Computed values

We ran r²SCAN+rVV10 on the reaction OctSH → C8H17S* + H* (by S-H scission; OctSH = 1-octanethiol) on clean tungsten (110) surface (1.48 nm² cell) (remark: crowded by its periodic images) and found that its QTAIM charge of the reacting W atom at the transition state is 0.12 e, its QTAIM charge of the reacting S atom at the transition state is -0.40 e and its QTAIM charge of the reacting H atom at the transition state is -0.05 e.